{"compound": "first intermediate in the cleavage of the Si–N bond of the SiBN cluster model Si(OH)3-NHBH2 by HF2⁻ in water", "system": "3 further explicit waters, etchant at 1 mol/L, associative path; at this point: adduct", "method": "ωB97M-V/SMD//B3LYP-D4", "Si-N Wiberg bond order (bond to the leaving group)": 0.66, "intrinsic atomic orbital charge on the central Si [e]": 1.89, "intrinsic atomic orbital charge on the leaving N [e]": -0.95, "Si-F Wiberg bond order (new bond)": 0.47}
{"compound": "first transition state in the aqueous cleavage of the Si-N bond of Si(NH2)2(OH)-NHSiH3 (a cluster model of silicon nitride) by acid hydrolysis with H3O⁺", "system": "no further explicit waters, etchant at 1 mol/L, associative path; at this point: Si-O forms and H transfer", "method": "ωB97M-V/SMD//B3LYP-D4", "Si-N Wiberg bond order (bond to the leaving group)": 0.83, "intrinsic atomic orbital charge on the central Si [e]": 1.81, "intrinsic atomic orbital charge on the leaving N [e]": -1.18, "Si-O Wiberg bond order (forming bond)": 0.37}
{"compound": "third transition state in the aqueous cleavage of the Si-N bond of Si(OSiH3)3-NHSiH3 (a cluster model of silicon oxynitride) by F⁻", "system": "3 further explicit waters, etchant at 1 mol/L, associative path; at this point: Si-F forms", "method": "ωB97M-V/SMD//B3LYP-D4", "Si-N Wiberg bond order (bond to the leaving group)": 0.40, "intrinsic atomic orbital charge on the central Si [e]": 1.83, "intrinsic atomic orbital charge on the leaving N [e]": -0.93, "Si-F Wiberg bond order (forming bond)": 0.11}
{"compound": "second saddle point on the path by which water, aided by H3PO4, cleaves the Si–N bond of the silicon nitride model compound Si(NH2)3-NHSi(OH)3 in aqueous solution", "system": "3 further explicit waters, etchant at 1 mol/L, associative path; at this point: 2 H transfers", "method": "ωB97M-V/SMD//B3LYP-D4", "Si-N Wiberg bond order (bond to the leaving group)": 0.75, "intrinsic atomic orbital charge on the central Si [e]": 1.72, "intrinsic atomic orbital charge on the leaving N [e]": -1.20}
{"compound": "third intermediate in the aqueous cleavage of the Si-N bond of Si(NH2)3-NHSiH3 (a cluster model of silicon nitride) by H2SO4", "system": "3 further explicit waters, etchant at 1 mol/L, its parts already together, associative path; at this point: adduct", "method": "ωB97M-V/SMD//B3LYP-D4", "Si-N Wiberg bond order (bond to the leaving group)": 0.82, "intrinsic atomic orbital charge on the central Si [e]": 1.76, "intrinsic atomic orbital charge on the leaving N [e]": -1.18, "Si-O Wiberg bond order (new bond)": 0.80}
{"compound": "third transition state in the aqueous cleavage of the Si-N bond of Si(OSiH3)3-NHSiH3 (a cluster model of silicon oxynitride) by HF2⁻", "system": "3 further explicit waters, etchant at 1 mol/L, associative path; at this point: Si-N breaks", "method": "ωB97M-V/SMD//B3LYP-D4", "Si-N Wiberg bond order (bond to the leaving group)": 0.20, "intrinsic atomic orbital charge on the central Si [e]": 1.95, "intrinsic atomic orbital charge on the leaving N [e]": -0.98}
{"compound": "second transition state in the aqueous cleavage of the Si-N bond of Si(NH2)3-NHSiF3 (a cluster model of silicon nitride) by F⁻", "system": "3 further explicit waters, etchant at 1 mol/L, associative path; at this point: Si-N breaks", "method": "ωB97M-V/SMD//B3LYP-D4", "Si-N Wiberg bond order (bond to the leaving group)": 0.03, "intrinsic atomic orbital charge on the central Si [e]": 1.86, "intrinsic atomic orbital charge on the leaving N [e]": -1.28}
{"compound": "second intermediate in the aqueous cleavage of the Si-N bond of Si(NH2)2-NH in the ring Si(NH2)2NH(SiH2NH)2 (a cluster model of silicon nitride) by water (helped by H3PO4)", "system": "3 further explicit waters, etchant at 1 mol/L, associative path; at this point: adduct", "method": "ωB97M-V/SMD//B3LYP-D4", "Si-N Wiberg bond order (bond to the leaving group)": 0.71, "intrinsic atomic orbital charge on the central Si [e]": 1.74, "intrinsic atomic orbital charge on the leaving N [e]": -1.18, "Si-O Wiberg bond order (new bond)": 0.75}